Relaxed structures from a DFT study of one Nb atom on free-standing monolayer 1T-SnS2 with one S vacancy in the upper face

They can include metastable forms and reference structures, such as a clean host or a free molecule. Learned potentials proposed many of the starting structures, and made any amorphous part.

A slab (NbS31Sn16, net moment 1 μB), relaxed in r2SCAN+rVV10:
48
Lattice="14.6204 0 0 -7.3102 12.6617 0 0 0 17" pbc="T T F"
S -5.327 11.679 6.667
S 5.177 11.631 6.858
S 3.84 2.232 6.957
S 7.324 8.311 7.006
S -0.051 2.084 7.146
S -1.818 11.623 7.131
S 7.408 2.126 7.202
S 1.81 5.285 7.179
S 5.519 5.311 7.183
S -3.655 8.373 7.154
S -0.04 8.431 7.189
S 3.623 8.42 7.195
S 1.755 11.636 7.218
S -1.846 5.24 7.253
S 9.193 5.231 7.257
S 11.139 2.007 7.478
Sn 7.254 10.693 7.681
Sn 1.975 1.164 8.12
Sn -3.677 10.544 8.505
Sn 5.526 1.079 8.553
Sn 3.667 4.285 8.606
Sn 5.479 7.418 8.629
Sn 9.14 7.379 8.649
Sn 3.607 10.577 8.613
Sn -0.005 4.191 8.678
Sn 7.334 4.231 8.676
Sn -1.826 7.371 8.682
Sn 1.8 7.387 8.663
Sn -0.025 10.54 8.663
Sn 9.156 1.049 8.762
Sn 11.01 4.17 8.802
Sn 12.955 0.872 9.061
S 3.353 0.044 9.874
S 1.874 3.045 9.956
S 7.185 0.013 10.125
S 5.443 3.146 10.062
S 0.008 6.327 10.138
S 3.664 6.337 10.114
S 7.294 6.387 10.111
S -1.878 9.536 10.081
S 1.788 9.483 10.114
S 9.101 3.175 10.217
S -3.66 6.364 10.164
S -5.46 9.544 10.155
S 5.438 9.544 10.198
S -1.757 3.218 10.279
Nb 7.289 11.044 10.333
S 3.477 12.541 10.271

A slab (NbS31Sn16, net moment 3 μB), relaxed in r2SCAN+rVV10:
48
Lattice="14.6204 0 0 -7.3102 12.6617 0 0 0 17" pbc="T T F"
S -0.145 2.341 6.738
S -5.36 11.371 6.739
S 3.763 2.176 7.002
S 9.082 5.248 7.233
S -1.911 5.314 7.151
S 1.811 5.29 7.217
S -3.667 8.356 7.151
S 0.008 8.449 7.23
S -1.825 11.591 7.216
S 5.424 11.577 7.249
S 7.333 2.096 7.258
S 5.477 5.309 7.258
S 3.653 8.443 7.318
S 1.825 11.611 7.318
S 11.033 2.05 7.358
S 7.287 8.536 7.356
Sn 1.688 0.98 7.581
Sn -0.103 4.231 8.527
Sn -3.7 10.464 8.526
Sn 5.472 1.039 8.625
Sn 3.631 4.224 8.625
Sn 7.282 4.21 8.708
Sn 10.932 4.208 8.695
Sn -1.844 7.381 8.661
Sn 1.808 7.401 8.738
Sn 9.106 7.371 8.695
Sn 0 10.534 8.737
Sn 9.161 1.038 8.79
Sn 12.953 1.008 8.803
Sn 5.475 7.421 8.79
Sn 3.68 10.571 8.783
Sn 7.346 10.72 8.794
S 1.629 2.959 10.067
S 5.363 3.102 10.114
S -0.031 6.292 10.105
S 10.927 6.314 10.128
S -1.88 9.496 10.105
S -3.934 12.6 10.064
S 7.218 0.005 10.187
Nb 1.139 0.66 10.22
S 9.087 3.169 10.199
S -1.816 3.326 10.158
S 3.608 6.254 10.187
S 7.284 6.294 10.198
S -5.341 9.438 10.157
S 1.815 9.494 10.218
S 5.479 9.512 10.26
S 3.661 12.657 10.262

A slab (NbS31Sn16, net moment 3 μB), relaxed in r2SCAN+rVV10:
48
Lattice="14.6204 0 0 -7.3102 12.6617 0 0 0 17" pbc="T T F"
Nb 12.773 1.066 6.66
S 0.059 2.33 6.859
S 5.322 11.445 6.859
S 10.771 2.223 7.092
S 1.811 5.321 7.319
S 5.497 5.267 7.337
S 3.608 8.433 7.319
S -5.401 11.56 7.323
S 3.642 2.108 7.39
S 7.292 2.094 7.371
S -1.812 5.304 7.369
S 9.143 5.299 7.371
S -3.672 8.443 7.402
S -0.03 8.458 7.366
S 7.306 8.453 7.39
S -1.838 11.62 7.402
S 1.811 11.578 7.368
Sn 9.14 1.025 8.81
Sn 1.808 1.054 8.83
Sn 3.652 4.233 8.806
Sn 7.313 4.219 8.813
Sn 10.992 4.233 8.81
Sn 0.021 4.312 8.824
Sn 1.807 7.398 8.808
Sn 5.471 7.382 8.806
Sn 3.586 10.487 8.822
Sn 7.301 10.569 8.831
Sn 5.472 1.061 8.868
Sn -1.851 7.426 8.858
Sn 9.127 7.393 8.869
Sn -3.689 10.571 8.863
Sn -0.046 10.551 8.858
Sn 13.282 0.773 9.346
S 9.194 3.132 10.248
S 3.664 6.326 10.25
S 3.658 0.008 10.34
S 7.344 0.017 10.315
S -1.737 3.128 10.253
S 5.499 3.18 10.294
S 1.796 3.351 10.299
S 7.306 6.309 10.294
S 10.967 6.293 10.316
S -0.017 6.373 10.299
S 5.306 9.43 10.298
S -1.874 9.523 10.333
S 1.783 9.49 10.299
S 9.133 9.49 10.34
S 3.733 12.601 10.253

A slab (NbS31Sn16, net moment 3 μB), relaxed in r2SCAN+rVV10:
48
Lattice="14.6204 0 0 -7.3102 12.6617 0 0 0 17" pbc="T T F"
Nb -7.305 12.656 6.156
S 0.002 2.092 7.011
S -5.495 11.611 7.03
S 5.498 11.611 7.016
S 3.67 2.123 7.808
S 7.307 2.1 7.819
S 10.942 2.124 7.8
S -1.77 5.27 7.845
S 1.765 5.268 7.847
S 5.469 5.283 7.821
S 9.145 5.284 7.819
S 7.306 8.421 7.807
S -3.636 8.497 7.843
S 3.63 8.497 7.845
S -1.867 11.562 7.844
S 1.86 11.56 7.844
S -0.003 8.443 7.851
Sn 1.73 1.004 9.17
Sn 12.886 1.002 9.156
Sn 7.305 10.661 9.168
Sn 5.463 1.061 9.276
Sn 9.154 1.06 9.272
Sn 3.648 4.205 9.277
Sn 7.308 4.222 9.283
Sn 10.969 4.204 9.273
Sn -1.84 7.384 9.296
Sn 1.833 7.383 9.297
Sn 5.492 7.399 9.277
Sn 9.123 7.4 9.275
Sn -0.004 10.563 9.296
Sn -0.003 4.378 9.479
Sn -3.528 10.478 9.472
Sn 3.519 10.475 9.476
S 7.308 0.017 10.727
S -1.801 3.212 10.734
S 1.797 3.217 10.74
S 5.48 3.166 10.749
S 9.139 3.165 10.746
S 3.665 6.325 10.729
S 7.308 6.332 10.749
S 10.95 6.324 10.727
S -5.43 9.498 10.737
S 5.422 9.496 10.739
S -3.631 12.615 10.737
S 3.628 12.615 10.733
S -0.004 6.423 10.843
S -1.756 9.455 10.84
S 1.747 9.454 10.842

A slab (NbS31Sn16, net moment 3 μB), relaxed in r2SCAN+rVV10:
48
Lattice="14.6204 0 0 -7.3102 12.6617 0 0 0 17" pbc="T T F"
Nb -0.019 0.056 6.138
S -5.517 11.649 6.962
S 5.49 11.645 6.996
S -0.008 2.134 7.057
S 3.682 2.119 7.811
S 7.312 2.098 7.833
S 10.948 2.12 7.818
S -1.774 5.274 7.841
S 1.776 5.273 7.838
S 5.475 5.281 7.821
S 9.151 5.282 7.825
S 7.315 8.406 7.783
S 3.631 8.501 7.845
S 0.001 8.448 7.858
S -3.627 8.507 7.856
S -1.865 11.559 7.865
S 1.863 11.563 7.857
Sn 7.314 10.668 9.106
Sn 1.739 0.998 9.164
Sn 12.887 1 9.179
Sn 5.468 1.062 9.291
Sn 9.156 1.063 9.291
Sn 3.653 4.206 9.275
Sn 7.312 4.225 9.29
Sn 10.971 4.207 9.281
Sn -1.832 7.38 9.301
Sn 1.838 7.38 9.296
Sn 5.497 7.405 9.268
Sn 9.128 7.405 9.273
Sn 0.004 10.562 9.31
Sn 0.002 4.365 9.453
Sn -3.51 10.472 9.508
Sn 3.521 10.476 9.485
S 7.312 0.017 10.744
S -1.795 3.218 10.735
S 1.799 3.209 10.727
S 3.672 6.328 10.726
S 7.311 6.343 10.747
S 10.953 6.329 10.732
S -5.44 9.509 10.728
S 5.444 9.511 10.718
S 5.482 3.172 10.756
S 9.14 3.172 10.759
S 0.005 6.407 10.835
S -3.624 12.618 10.754
S 3.624 12.614 10.751
S -1.74 9.445 10.862
S 1.755 9.447 10.851

A slab (NbS31Sn16, net moment 3 μB), relaxed in r2SCAN+rVV10:
48
Lattice="14.6204 0 0 -7.3102 12.6617 0 0 0 17" pbc="T T F"
Sn 7.307 10.206 6.091
S 7.309 8.011 7.417
S -5.597 11.502 7.529
S 5.591 11.503 7.53
S -3.635 8.433 7.736
S 3.63 8.433 7.734
S 7.309 2.107 7.848
S 5.424 5.19 7.818
S 9.192 5.19 7.819
S -0.003 8.437 7.8
S -1.808 11.631 7.774
S 1.803 11.631 7.773
S -0.002 2.247 7.898
S -1.845 5.273 7.89
S 1.84 5.273 7.889
S 3.538 2.034 7.977
S 11.079 2.034 7.979
Sn 5.481 7.428 9.12
Sn 9.134 7.428 9.122
Sn -3.624 10.574 9.208
Sn -0.002 10.555 9.243
Sn 3.62 10.575 9.206
Nb 7.309 11.364 9.243
Sn 5.475 1.057 9.331
Sn 9.141 1.057 9.331
Sn 7.308 4.231 9.273
Sn -1.831 7.388 9.282
Sn 1.826 7.389 9.281
Sn -0.002 4.239 9.355
Sn 3.651 4.221 9.37
Sn 10.965 4.22 9.372
Sn 1.753 1.083 9.542
Sn 12.865 1.082 9.543
S 5.716 9.782 10.373
S 8.901 9.782 10.375
S 7.307 6.473 10.615
S 3.729 6.437 10.727
S 10.888 6.437 10.729
S -1.844 9.496 10.702
S 1.84 9.496 10.701
S -0.002 12.651 10.742
S 5.511 3.199 10.792
S 9.105 3.199 10.793
S -0.002 6.358 10.778
S -3.534 12.584 10.808
S 3.53 12.582 10.807
S -1.831 3.223 10.909
S 1.828 3.223 10.908

A slab (NbS31Sn16, net moment 3 μB), relaxed in r2SCAN+rVV10:
48
Lattice="14.6204 0 0 -7.3102 12.6617 0 0 0 17" pbc="T T F"
Sn 7.64 10.04 5.995
S 5.69 11.545 6.752
S -5.345 11.597 7.295
S 0.031 2.328 7.356
S 7.308 8.01 7.518
Nb 0.002 0.105 7.827
S -1.904 5.282 7.85
S -3.598 8.455 7.803
S 9.15 5.231 7.915
S 1.892 5.292 7.869
S 5.436 5.255 7.929
S -0.006 8.469 7.913
S 3.545 8.511 7.876
S 7.284 2.1 8
S 10.927 2.056 8.033
S -1.847 11.636 7.995
S 3.6 2.072 8.105
S 1.885 11.618 8.052
Sn -0.01 4.212 9.24
Sn 1.803 7.347 9.342
Sn -1.845 7.358 9.323
Sn 5.478 7.545 9.258
Sn 9.122 7.486 9.257
Sn 3.675 4.279 9.437
Sn 7.288 4.298 9.408
Sn 10.93 4.254 9.398
Sn -3.643 10.464 9.4
Sn -0.041 10.534 9.435
Sn 5.481 1.094 9.495
Sn 9.079 1.101 9.507
Sn 12.634 1.048 9.605
Sn 3.494 10.438 9.603
Sn 1.897 1.102 9.747
S 5.63 9.764 10.418
S 9.062 9.582 10.563
S -0.029 6.271 10.766
S 3.683 6.439 10.809
S 10.932 6.374 10.788
S 7.285 6.484 10.751
S -1.825 3.177 10.855
S 5.492 3.227 10.927
S 9.104 3.234 10.912
S 1.813 3.285 10.931
S -1.835 9.441 10.853
S -0.024 12.65 10.935
S 1.709 9.411 10.953
S -3.6 12.566 10.959
S 3.571 12.629 11.005

A slab (NbS31Sn16, net moment 3 μB), relaxed in r2SCAN+rVV10:
48
Lattice="14.6204 0 0 -7.3102 12.6617 0 0 0 17" pbc="T T F"
S -0.16 1.65 5.888
S 5.049 11.493 6.932
S -5.182 11.458 7.016
S 3.728 2.188 7.31
S 5.487 5.276 7.448
S -3.577 8.331 7.436
S 3.579 8.397 7.444
S 7.301 8.442 7.357
S -1.689 11.608 7.412
S 7.454 2.092 7.535
S 1.735 5.235 7.547
S -0.013 8.426 7.531
Nb 13.616 0.651 7.61
S 9.241 5.203 7.579
S 1.853 11.695 7.591
S -1.853 5.215 7.71
S 11.472 1.96 8.033
Sn 1.818 1.006 8.455
Sn 7.401 10.655 8.609
Sn -3.63 10.554 8.719
Sn 5.464 1.06 8.858
Sn 3.621 4.221 8.929
Sn 7.302 4.244 8.93
Sn 5.469 7.411 8.87
Sn 9.127 7.435 8.891
Sn 3.655 10.506 8.921
Sn -1.828 7.408 9.037
Sn 1.82 7.361 8.962
Sn -0.007 10.547 8.997
Sn 9.108 1.009 9.179
Sn 0.014 4.228 9.257
Sn 11.001 4.315 9.27
S 3.485 0.022 10.14
S -5.507 9.622 10.221
Sn 12.736 1.225 10.265
S 5.512 9.563 10.261
S 1.918 3.079 10.429
S 5.471 3.153 10.351
S 3.692 6.337 10.383
S 7.299 6.391 10.358
S 1.836 9.488 10.418
S -1.896 9.565 10.391
S 7.178 0.014 10.477
S 9.111 3.163 10.509
S 0.012 6.4 10.54
S -3.742 6.495 10.534
S 3.405 12.511 10.783
S -1.983 3.523 11.112

A slab (NbS31Sn16, net moment 3 μB), relaxed in r2SCAN+rVV10:
48
Lattice="14.6204 0 0 -7.3102 12.6617 0 0 0 17" pbc="T T F"
S 0.005 2.181 6.532
S 5.475 11.622 6.53
S 10.879 2.186 6.559
S 7.295 8.326 6.592
S -5.409 11.597 6.637
S 7.173 2.119 6.696
S 5.419 5.241 6.712
S 1.847 5.339 6.701
S 9.028 5.335 6.65
S -1.82 5.351 6.669
S 3.624 8.424 6.7
S -3.675 8.459 6.724
S 0.007 8.486 6.743
S 1.855 11.644 6.745
S 3.539 2.051 6.812
S -1.837 11.631 6.768
Nb 12.721 1.128 7.478
Sn 7.33 10.434 7.895
Sn 9.015 1.123 8.101
Sn 0.021 4.279 8.088
Sn 10.863 4.324 8.073
Sn 5.392 1.056 8.247
Sn 3.597 4.197 8.221
Sn 7.242 4.227 8.166
Sn -1.838 7.416 8.182
Sn 1.81 7.412 8.207
Sn 5.446 7.353 8.156
Sn 9.113 7.394 8.155
Sn 3.692 10.52 8.153
Sn -3.665 10.564 8.198
Sn -0.004 10.573 8.234
Sn 1.66 0.999 8.253
S 12.839 2.918 9.33
S 11.403 0.108 9.392
S 9.087 3.164 9.609
S -0.026 6.339 9.637
S 7.288 6.335 9.62
S 10.911 6.354 9.639
S 5.531 9.504 9.592
S 9.061 9.528 9.59
S 7.326 0.048 9.677
S 1.718 3.231 9.706
S 5.45 3.176 9.681
S 3.64 6.348 9.663
S -1.857 9.499 9.679
S 1.87 9.531 9.668
S -3.697 12.623 9.716
Sn 13.767 0.767 10.47

A slab (NbS31Sn16, net moment 3 μB), relaxed in r2SCAN+rVV10:
48
Lattice="14.6204 0 0 -7.3102 12.6617 0 0 0 17" pbc="T T F"
S 10.787 2.213 6.544
S -0.046 2.163 6.596
S 5.415 11.619 6.597
S 7.147 2.149 6.751
S -1.833 5.294 6.791
S 1.838 5.32 6.797
S 5.438 5.303 6.826
S 9.023 5.398 6.753
S -0.014 8.449 6.829
S 3.623 8.409 6.797
S -5.383 11.546 6.792
S 1.807 11.6 6.789
S 3.582 2.095 6.883
S -3.674 8.448 6.874
S 7.287 8.515 6.888
S -1.844 11.619 6.873
Nb 12.649 1.139 7.451
Sn 8.987 1.101 8.097
Sn 10.851 4.326 8.099
Sn 0.043 4.228 8.221
Sn 3.669 10.51 8.218
Sn 1.754 1.004 8.309
Sn 5.413 1.058 8.332
Sn 3.622 4.226 8.313
Sn 7.248 4.257 8.251
Sn -1.841 7.401 8.308
Sn 1.805 7.399 8.29
Sn 5.461 7.412 8.315
Sn 9.101 7.445 8.335
Sn -3.666 10.557 8.349
Sn -0.021 10.555 8.307
Sn 7.317 10.645 8.315
S 11.33 0.114 9.396
S 12.875 2.79 9.398
S 9.166 3.149 9.62
S 7.355 0.058 9.738
S -0.029 6.311 9.736
S 10.938 6.261 9.738
S 1.83 9.531 9.735
S 5.483 3.183 9.764
S 1.778 3.276 9.813
S 3.639 6.34 9.759
S 7.295 6.321 9.766
S -5.46 9.492 9.836
S -1.833 9.499 9.795
S 5.36 9.485 9.813
S -3.642 12.646 9.834
Sn 13.744 0.503 10.456

A slab (NbS31Sn16, net moment 3 μB), relaxed in r2SCAN+rVV10:
48
Lattice="14.6204 0 0 -7.3102 12.6617 0 0 0 17" pbc="T T F"
S -5.07 11.533 6.593
S 7.318 8.048 6.916
S -0.035 2.332 7.249
S 5.462 5.17 7.338
S 1.825 5.287 7.35
S -3.68 8.421 7.337
S -0.033 8.44 7.343
S 3.591 8.397 7.268
Sn 7.586 10.405 7.334
S -1.742 11.637 7.289
S 5.399 11.599 7.293
S 3.559 2.035 7.432
S 7.372 2.091 7.408
S 9.164 5.23 7.404
S -1.877 5.322 7.425
S 1.828 11.618 7.375
S 11.048 2.091 7.52
Sn -3.676 10.635 8.624
Sn 5.428 7.32 8.688
Sn 5.495 1.054 8.815
Sn 3.607 4.157 8.844
Sn 7.32 4.189 8.844
Sn 0.005 4.277 8.82
Sn 1.789 7.362 8.798
Sn 9.097 7.427 8.766
Sn -0.024 10.543 8.813
Sn 3.58 10.452 8.775
Sn 1.651 0.962 8.88
Sn 9.214 1.02 8.911
Sn 12.978 1.273 8.911
Sn 10.954 4.276 8.941
Sn -1.852 7.419 8.86
Nb 6.741 11.416 9.636
S 8.824 9.894 9.981
S 3.653 6.314 10.244
S 7.285 6.397 10.206
S 5.439 9.408 10.173
S -1.931 9.551 10.226
S -3.555 12.59 10.232
S 1.775 3.148 10.309
S 5.489 3.161 10.3
S -0.009 6.35 10.306
S 10.865 6.462 10.336
S 1.769 9.441 10.266
S 3.878 12.387 10.334
S 0.066 12.648 10.309
S 9.145 3.151 10.369
S -1.818 3.317 10.407

A slab (NbS31Sn16, net moment 3 μB), relaxed in r2SCAN+rVV10:
48
Lattice="14.6204 0 0 -7.3102 12.6617 0 0 0 17" pbc="T T F"
Sn 8.021 10.03 5.92
S 6.022 11.709 6.176
S 7.426 8.005 7.346
S -0.071 2.102 7.671
S -5.477 11.51 7.676
S 5.389 5.148 7.842
S 3.517 8.596 7.821
S -1.863 5.218 7.916
S 1.798 5.201 7.888
S 9.14 5.205 7.898
S -3.579 8.467 7.869
S 0.012 8.47 7.943
S 7.21 2.088 8.012
S 1.826 11.683 7.997
S 10.904 2.077 8.101
S -1.891 11.588 8.061
Nb 6.995 12.387 8.102
S 3.447 1.961 8.202
Sn 5.504 7.427 9.018
Sn 9.113 7.472 9.233
Sn -0.036 4.152 9.325
Sn 1.827 7.342 9.338
Sn 3.607 4.213 9.431
Sn 7.252 4.268 9.38
Sn 10.885 4.271 9.429
Sn -1.822 7.338 9.377
Sn 3.548 10.601 9.428
Sn 5.405 1.05 9.534
Sn 9.014 1.122 9.535
Sn -0.019 10.534 9.463
Sn -3.643 10.433 9.557
S 5.998 10.599 9.552
Sn 12.539 1.12 9.782
Sn 1.752 0.999 9.925
S 3.671 6.386 10.749
S 7.276 6.444 10.692
S 9.075 9.469 10.693
S 0.004 6.277 10.801
S 10.908 6.367 10.804
S 5.444 3.222 10.915
S 9.033 3.253 10.93
S -1.761 9.417 10.929
S 1.896 9.465 10.893
S -1.86 3.251 10.966
S 1.742 3.288 10.987
S -0.059 12.635 10.959
S -3.593 12.522 11.072
S 3.442 12.644 11.08

A slab (NbS31Sn16, net moment 3 μB), relaxed in r2SCAN+rVV10:
48
Lattice="14.6204 0 0 -7.3102 12.6617 0 0 0 17" pbc="T T F"
S -0.222 3.009 6.229
S 3.989 2.337 6.882
Sn 1.587 1.777 7.05
S -1.987 5.483 7.344
S 1.875 5.476 7.306
S 5.588 5.389 7.436
S 11.077 2.017 7.501
S 7.358 2.066 7.456
S 9.125 5.282 7.532
S 5.461 11.361 7.54
S 3.693 8.424 7.598
S -0.027 8.482 7.554
S -5.311 11.487 7.602
S -1.89 11.516 7.581
S 1.823 11.569 7.564
S -3.676 8.415 7.67
S 7.368 8.519 7.802
Sn -0.103 4.329 8.496
Sn 3.668 4.254 8.628
Sn 5.471 0.992 8.834
Sn 12.953 0.937 8.926
Sn 7.316 4.168 8.918
Sn 10.979 4.185 8.9
Sn 9.201 1.017 8.966
Sn -1.826 7.374 9.04
Sn 1.836 7.414 8.984
Sn 0.004 10.545 9.048
Sn 3.671 10.531 9.032
Sn 5.48 7.34 9.099
Sn 9.152 7.318 9.177
Nb 1.335 0.302 9.262
Sn -3.661 10.389 9.259
Sn 7.215 10.47 9.408
S 1.661 2.792 9.642
S 5.307 3.084 10.212
S -1.702 3.308 10.202
S 0.052 6.195 10.303
S 3.481 0.015 10.379
S 7.274 0.037 10.425
S 11.087 0.013 10.447
S 9.139 3.114 10.393
S 3.605 6.142 10.381
S 7.268 6.168 10.522
S 10.996 6.204 10.493
S 1.841 9.494 10.501
S -1.737 9.416 10.592
S 5.354 9.358 10.679
S 9.225 9.288 10.771

A slab (NbS31Sn16, net moment 3 μB), relaxed in r2SCAN+rVV10:
48
Lattice="14.6204 0 0 -7.3102 12.6617 0 0 0 17" pbc="T T F"
S -5.359 11.638 6.461
S 7.568 2.216 6.816
S 3.759 2.144 6.915
S -1.713 11.615 6.92
S 5.545 5.264 7.01
S 7.395 8.258 6.962
S 3.717 8.435 7.049
S 1.885 11.602 7.01
S 5.403 11.707 6.961
S 11.109 2.14 7.095
S 1.861 5.267 7.068
S 9.273 5.322 7.096
S 0.045 8.412 7.069
S -1.733 5.288 7.182
S 0.085 2.036 7.25
S -3.641 8.49 7.253
Sn 7.506 10.621 7.643
Sn 5.745 1.165 8.052
Sn 9.237 1.063 8.453
Sn 3.704 4.197 8.48
Sn 7.403 4.238 8.453
Sn 5.529 7.332 8.491
Sn 1.88 7.374 8.532
Sn 0.041 10.542 8.482
Sn 3.669 10.555 8.491
Sn 2.056 0.928 8.564
Sn 12.834 1.082 8.647
Sn 11.061 4.233 8.594
Sn 9.218 7.344 8.649
Sn -3.613 10.746 8.573
Sn 0.106 4.2 8.651
Sn -1.756 7.424 8.652
S 7.267 0.076 9.812
S 5.563 3.026 9.811
S 9.171 3.142 9.95
S 3.744 6.297 9.965
S 7.34 6.263 10
S 1.88 9.526 9.965
S 3.65 12.658 10
S -1.792 3.173 10.108
S 1.989 3.262 10.055
S -3.593 6.293 10.11
S 0.09 6.34 10.057
S -1.627 9.524 10.057
S 5.328 9.365 10.201
Nb 7.345 10.529 10.371
S 14.498 0.136 10.534
S 9.229 9.253 10.539

A slab (NbS31Sn16, net moment 3 μB), relaxed in r2SCAN+rVV10:
48
Lattice="14.6204 0 0 -7.3102 12.6617 0 0 0 17" pbc="T T F"
S -5.057 11.53 6.578
S 7.325 8.054 6.914
S -0.035 2.332 7.264
S 5.472 5.176 7.339
S -3.669 8.423 7.335
S -0.021 8.444 7.343
S 3.605 8.408 7.273
Sn 7.599 10.411 7.325
S -1.73 11.641 7.282
S 5.414 11.611 7.305
S 3.569 2.04 7.429
S 7.382 2.096 7.409
S 9.175 5.233 7.405
S -1.867 5.325 7.432
S 1.834 5.291 7.353
S 1.837 11.624 7.373
S 11.06 2.096 7.534
Sn -3.661 10.64 8.617
Sn 5.435 7.326 8.69
Sn 5.507 1.058 8.811
Sn 3.616 4.162 8.844
Sn 7.328 4.194 8.844
Sn 0.015 4.28 8.829
Sn 1.799 7.367 8.8
Sn 9.109 7.429 8.761
Sn -0.014 10.549 8.81
Sn 3.587 10.467 8.78
Sn 1.665 0.965 8.877
Sn 9.226 1.023 8.924
Sn 12.985 1.276 8.941
Sn 10.963 4.279 8.949
Sn -1.841 7.422 8.862
Nb 6.769 11.408 9.635
S 8.838 9.904 9.977
S 3.663 6.319 10.246
S 7.294 6.409 10.204
S 5.449 9.421 10.18
S -1.919 9.555 10.224
S -3.542 12.592 10.227
S 1.788 3.151 10.311
S 5.497 3.167 10.299
S 0.003 6.357 10.311
S 10.873 6.47 10.338
S 1.78 9.448 10.267
S 3.834 12.413 10.344
S 0.064 12.653 10.308
S 9.149 3.163 10.374
S -1.81 3.328 10.422

A slab (NbS31Sn16, net moment 3 μB), relaxed in r2SCAN+rVV10:
48
Lattice="14.6204 0 0 -7.3102 12.6617 0 0 0 17" pbc="T T F"
Sn 2.454 1.037 5.996
S 0.177 1.972 6.756
S -5.386 11.501 7.289
S 5.327 11.48 7.359
S 4.046 2.339 7.519
S -1.791 11.56 7.802
Nb 7.24 12.615 7.826
S 7.374 2.133 7.915
S 1.733 5.346 7.878
S 5.496 5.337 7.931
S -0.007 8.442 7.913
S 3.692 8.388 7.872
S 1.804 11.679 7.85
S 11.013 2.18 8.032
S 9.153 5.314 7.999
S -3.671 8.454 7.993
S -1.788 5.231 8.051
S 7.334 8.518 8.105
Sn 3.676 10.574 9.242
Sn 5.406 1.029 9.256
Sn 3.536 4.156 9.261
Sn 1.869 7.436 9.344
Sn 0.035 10.591 9.323
Sn 9.111 1.079 9.398
Sn 7.252 4.212 9.408
Sn -1.814 7.441 9.433
Sn 5.462 7.35 9.439
Sn -3.554 10.594 9.399
Sn 10.917 4.259 9.504
Sn 9.123 7.378 9.495
Sn 12.739 1.204 9.605
Sn 0.039 4.427 9.605
Sn 7.325 10.478 9.747
S 1.693 2.921 10.429
S 3.559 0.033 10.558
S 7.274 0.018 10.787
S 5.359 3.12 10.752
S 3.596 6.265 10.812
S 1.883 9.561 10.768
S 10.975 0.002 10.856
S 9.083 3.171 10.911
S 7.281 6.302 10.927
S -3.637 6.367 10.933
S -1.764 9.54 10.853
S 5.392 9.463 10.932
S -1.821 3.264 11.004
S 0.033 6.488 10.954
S -5.352 9.506 10.959

A slab (NbS31Sn16, net moment 3 μB), relaxed in r2SCAN+rVV10:
48
Lattice="14.6204 0 0 -7.3102 12.6617 0 0 0 17" pbc="T T F"
S 0.011 2.286 6.783
S -5.327 11.532 6.783
S 5.346 11.53 6.787
S -1.884 5.297 7.199
S 1.903 5.297 7.198
S -3.667 8.385 7.199
S 0.009 8.449 7.175
S 3.686 8.388 7.199
S -1.773 11.666 7.199
S 1.795 11.664 7.2
Nb 0.009 0.008 7.311
S 3.643 2.105 7.336
S 7.32 2.13 7.26
S 10.997 2.105 7.338
S 5.503 5.278 7.258
S 9.137 5.277 7.26
S 7.321 8.475 7.337
Sn 0.009 4.243 8.579
Sn -3.633 10.552 8.58
Sn 3.651 10.552 8.58
Sn 5.525 1.07 8.726
Sn 9.114 1.071 8.726
Sn 3.687 4.253 8.724
Sn 10.953 4.254 8.726
Sn -1.811 7.398 8.653
Sn 1.83 7.398 8.652
Sn 5.483 7.361 8.724
Sn 9.158 7.362 8.726
Sn 0.009 10.551 8.653
Sn 7.32 4.228 8.767
Sn 1.958 1.133 8.952
Sn 12.682 1.133 8.954
Sn 7.321 10.42 8.954
S 0.009 6.342 10.098
S -1.815 9.502 10.098
S 1.835 9.502 10.098
S 5.473 3.163 10.216
S 9.166 3.163 10.217
S -1.793 3.254 10.216
S 1.81 3.253 10.213
S -3.635 6.345 10.179
S 3.655 6.345 10.177
S 7.319 6.36 10.216
S -5.391 9.486 10.216
S 5.407 9.487 10.212
S -3.591 12.607 10.215
S 3.608 12.604 10.213
S 0.01 12.658 10.179

A slab (NbS31Sn16, net moment 3 μB), relaxed in r2SCAN+rVV10:
48
Lattice="14.6204 0 0 -7.3102 12.6617 0 0 0 17" pbc="T T F"
S -5.223 11.592 6.739
S 5.206 11.592 6.739
S 7.302 8.29 7.003
S 7.302 2.147 7.234
S -0.008 2.152 7.249
S -3.646 8.422 7.217
S -0.008 8.405 7.23
S 3.629 8.422 7.217
S -1.766 11.634 7.152
S 1.748 11.634 7.152
S 5.447 5.239 7.258
S 9.157 5.239 7.259
S -1.837 5.251 7.318
S 1.821 5.251 7.318
S 3.557 2.058 7.357
S 11.047 2.057 7.358
Sn 7.301 10.685 7.581
Sn -3.607 10.61 8.528
Sn 3.59 10.61 8.528
Sn 5.463 7.379 8.626
Sn 9.141 7.38 8.626
Sn 5.476 1.065 8.695
Sn 9.128 1.065 8.696
Sn 7.302 4.226 8.709
Sn -1.817 7.37 8.738
Sn 1.8 7.37 8.738
Sn -0.009 10.543 8.662
Sn 1.695 0.914 8.799
Sn 12.91 0.914 8.798
Sn -0.008 4.164 8.784
Sn 3.616 4.184 8.789
Sn 10.988 4.184 8.79
S 7.302 0.017 10.129
S 7.302 6.441 10.114
S -1.858 9.517 10.106
S 1.841 9.516 10.106
S -5.575 9.746 10.067
S 5.558 9.745 10.065
S 5.499 3.182 10.198
S 9.106 3.182 10.199
S -0.008 6.318 10.218
S 3.693 6.384 10.187
S 10.911 6.384 10.187
Nb 7.301 11.322 10.22
S -3.535 12.546 10.158
S 3.52 12.545 10.158
S 1.809 3.137 10.261
S 12.796 3.136 10.261
